| Crystal | Symmetry | Case | Theory | Result |
|---|---|---|---|---|
| BST50 | P4/mmm | -2.4% uniaxial deformation along [100] | GGA-PBEsol | volume per atom 12 Å³ per atom |
| CdZnW2O8 | P2 | +1.6% uniaxial deformation along [001] | GGA-PBE | E_strained − E_unstrained 1.535 meV per atom; tension-positive uniaxial stress 2.492 GPa |
| PbSe | - | sheet | optB88-vdW | IP 4.7 eV |
| Sn3S4Se2 | - | two-dimensional crystal | HSE06@PBE | IP 6.6 eV |